Computed values

Crystal, Space group, Case, Theory, Remark, Result
CdHg5Te6, "P31m, no. 157", "neutral Cd_Te (site 2 of 3), 36-atom supercell, elemental reference states", PW91, doubtful: it includes the strain energy of another functional's geometry, formation energy 2.07 eV
molybdenum diphosphide, "P6_3/mmc, no. 194", "Ta_Mo, 1 of 8 replaced", DFT (PBEsol), doubtful: it includes the strain energy of another functional's geometry, substitution energy 0.05 eV
(110) disilicon dinitride oxide surface, "Cmc2_1, no. 36", 18.8-Å-thick slab, DFT (PBE), doubtful: it includes the strain energy of another functional's geometry, surface energy 1.80 J/m²
CoSnCl6, "R3, no. 146", "free-standing 2D crystal, 1-layer", DFT (LDA), -, net magnetic moment 0.38 μB per atom